Computed values

Compound & Theory & Bulk elastic modulus [GPa] & expt. \\
\hline
rock-salt GaP & GFN1-xTB (tight binding) & 81 & GaP (F-43m): bulk modulus = 89.3 GPa \\